Calculated properties

An As atom occupying a Se lattice site in Na$_3$SiSe$_4$ [P2$_1$/c, no. 14] (site 4e at 0.48 0.15 0.22) was studied in r2SCAN+rVV10 with HSE06 band edges, where its zero-phonon energy for hole capture at a centre of charge -1 equals 1.54 eV, its reorganization energy for hole capture by the q = -1 defect equals 0.50 eV, its average phonon energy for hole capture in charge state -1 equals 31 meV, its HR factor S, lower limit (h⁺ capture, charge state -1) equals 16.4, its classical hole capture barrier (q = -1) equals 0.53 eV and its E$_{em}$ (radiative h⁺ capture, initial charge -1) equals 1.03 eV.

the (112) Zr$_3$SiO$_8$ surface [I$\bar{4}$2m, no. 121] (outermost layer O, subsurface O and 2 O, from the bulk band edges) was studied in r²SCAN, where its valence band maximum below the vacuum level equals 7.35 eV.